[PBE+D3(BJ)] BiVSe4 in P-6m2: net spin moment = 0.16 μ_B/atom